Computed values

rev-vdW-DF2 predicts that MoOCl₄ adsorbed on Cl-precovered Mo(110) with 8.0 Cl atoms per nm² (in-plane cell area 1.12 nm²) (remark: this method missed its lab check on clean surfaces; the layer rearranges into a higher form than its reference, and a lower one may exist; an adsorbed state may be short-lived; it may split as it lands; it binds differently on the clean surface) has a change in adsorption energy relative to the clean surface (positive = weaker binding) of 4.74 eV. optB88-vdW//rev-vdW-DF2 gives Si₂H₆/C54-TiSi₂(111) (Si-terminated, Si precoverage 8.8 nm⁻²) (in-plane cell area 1.36 nm²) (remark: the same calculation in rev-vdW-DF2 missed its lab check on clean surfaces; an adsorbed state may be short-lived; it binds differently on the clean surface) a change in adsorption energy relative to the clean surface (positive = weaker binding) of 0.07 eV.